gas-phase reaction TeF2 + NH3 → TeF(NH2) + HF / transition-state theory on r2SCAN-D4//PBE0-D3(BJ) (remark: not checked against measurements; the barrier from the reactants' complex may be much higher) / base-10 logarithm of the per-molecule reaction rate in s⁻¹ at 200 °C and p(co-reactant) = 100 Pa: -3.1 / base-10 logarithm of the per-molecule reaction rate in s⁻¹ at 300 °C and p(co-reactant) = 100 Pa: -2.1 / base-10 logarithm of the per-molecule reaction rate in s⁻¹ at 400 °C and p(co-reactant) = 100 Pa: -1.5
gas-phase reaction Ti(C5Me5)(OMe)3 + H2O → Ti(C5Me5)(OH)(OMe)2 + MeOH / transition-state theory on PBE0-D3(BJ) (remark: not checked against measurements; the barrier from the reactants' complex may be much higher) / base-10 logarithm of the per-molecule reaction rate in s⁻¹ at 200 °C and p(co-reactant) = 100 Pa: -1.0 / base-10 logarithm of the per-molecule reaction rate in s⁻¹ at 300 °C and p(co-reactant) = 100 Pa: -0.5 / base-10 logarithm of the per-molecule reaction rate in s⁻¹ at 400 °C and p(co-reactant) = 100 Pa: -0.2